Computed values

Within r2SCAN+rVV10, RbCaPu2Cl8 [P2/m] is found to have a saturation magnetization of 0.35 T and a spin polarization of the density of states at the Fermi level of 100 %.
InPd₂Y₅ [I4/mcm] was studied in r2SCAN, where its mean atoms-in-molecules (AIM) charge on Y equals 1.39 e, its mean atoms-in-molecules (AIM) charge on Pd equals -2.20 e and its mean atoms-in-molecules (AIM) charge on In equals -2.49 e.
kononovite (NaMgSO₄F) was studied in r2SCAN, where its mean atoms-in-molecules (AIM) charge on Na equals 0.91 e, its mean atoms-in-molecules (AIM) charge on Mg equals 1.79 e, its mean atoms-in-molecules (AIM) charge on S equals 4.10 e, its mean atoms-in-molecules (AIM) charge on O equals -1.48 e and its mean atoms-in-molecules (AIM) charge on F equals -0.89 e.
NiMn5O4(BO3)2 [Pmc21] was studied in r2SCAN+U, where its hole eff. mass (b direction) equals 2.2 m0, its mh* along a equals 8.9 m0 and its hole effective mass along c equals 33 m0.
Within r2SCAN, BaBi₆O₂₀As₄ [P-1] is found to have an elastic constant C11 of 110 GPa, an elastic constant C12 of 18.5 GPa, an elastic constant C13 of 39.0 GPa, an elastic constant C22 of 96.7 GPa, an elastic constant C23 of 44.2 GPa and an elastic constant C33 of 85.4 GPa.
Within r2SCAN+U, CoTi2O5 [Cmcm] is found to have a K/μ of 2.67, a longitudinal acoustic velocity of 8.15 km s⁻¹, a speed of sound (transverse waves) of 4.07 km s⁻¹, an average sound velocity of 4.57 km s⁻¹, a ΘD of 603 K and a minimum lattice thermal conductivity κ_min of 1.8 W/mK.
Ba(OH)Br·2H₂O [P4/nmm] was studied in r2SCAN+rVV10, where its ⟨V_Bader⟩(Ba) equals 25.2 Å3, its ⟨V_Bader⟩(O) equals 16.2 Å3, its ⟨V_Bader⟩(H) equals 1.8 Å3 and its ⟨V_Bader⟩(Br) equals 37.2 Å3.
Pd₉Mn₂Te [P4/mmm] was studied in r2SCAN (remark: metallic, and in good metals electrons carry most of the heat), where its K/μ equals 3.37, its longitudinal acoustic velocity equals 4.51 km s⁻¹, its speed of sound (transverse waves) equals 2.08 km s⁻¹, its average sound velocity equals 2.34 km s⁻¹, its ΘD equals 280 K and its minimum lattice thermal conductivity κ_min equals 0.78 W/mK.
Within r2SCAN+rVV10, C14H11GdN2O11 [P-1] is found to have a maximum local spin magnetic moment μ_spin within a sphere of 6.90 μ_B.
Within r2SCAN, Al₃Cu₂Hf₃ [Cmcm] is found to have an imaginary dielectric function ε2 (interband only) at 3 eV of 10 and an imaginary dielectric function ε2 (interband only) at 5 eV of 9.9.
Within r2SCAN+U, ushkovite (MgFe₂(PO₄)₂(OH)₂·8H₂O) is found to have a dNN(H–O) of 0.97 Å, a dNN(P–O) of 1.53 Å, a dNN(Fe–O) of 1.96 Å and a dNN(Mg–O) of 2.04 Å.
Mg₃Ba₂Ge₄ [C2/m] was studied in HSE06, where its computed electronic band gap equals 0.0 eV.
Li2BaCl4 [I-42d] was studied in r2SCAN+rVV10 shifted to the HSE06 gap, where its refractive index perpendicular to the c axis at 589 nm equals 1.69 and its RI at 589 nm (along c) equals 1.68.
Within r2SCAN, CaAu5In2 [Immm] is found to have a color coordinate L* of 88, a color coordinate a* of 0.00, a b* value of 3 and a CIELAB chroma C* of 3.
Within r2SCAN, Hf2BiP [R3m] is found to have a real part ε1 of the complex permittivity for 633 nm light of 7.7 and an ε2 at 633 nm of 22.
Within r2SCAN+rVV10, Pb₂Br₃F [C2/m] is found to have a computed electronic band gap of 2.8 eV.
YZr4Ru5 [P4/mmm] was studied in r2SCAN, where its volume equals 18 Å³/atom.
AlZn₄Pd₅ [P4/mmm] was studied in r2SCAN, where its formation enthalpy equals -0.7 eV per atom.
Pt₉Cr₂Ge [P4/mmm] was studied in r2SCAN, where its volume equals 15 Å³/atom.
CoMoP [P2₁/m] was studied in r2SCAN, where its volume equals 12 Å³/atom.
ZnSr₃Ge₂ [Pnma] was studied in r2SCAN, where its formation enthalpy equals -0.6 eV per atom.
PtSc6O12 [R-3] was studied in r2SCAN, where its dNN(Pt–O) equals 1.95 Å and its dNN(Sc–O) equals 2.04 Å.
Within r2SCAN+U, Ca3Fe2Re2O12 [P1] is found to have a dNN(Re–O) of 1.81 Å, a dNN(Fe–O) of 2.00 Å and a dNN(Ca–O) of 2.31 Å.
In₂Au₄La₃ [C2/m] was studied in r2SCAN, where its ρ × λ (worst axis) equals 24.1 ×10⁻¹⁶ Ω m².